DFT results

- Ir self-diffusion along the coincidence interface of Ir(111) with N-terminated TiN(111), matched at 16:13 surface cells, rotated by 13.9°, TiN strained by 0.8% and 0.8%: RPBE (remark: the same calculation in r2SCAN missed its lab check; an idealized interface) formation energy of an Ir vacancy, E_f^vac 0.44 eV, self-interstitial formation energy in Ir 0.26 eV